DFT results

At the GGA-PBE level, MgMnB (P6_222, no. 180) shows a lattice constant a of 5.204 Å and a c lattice constant of 9.212 Å.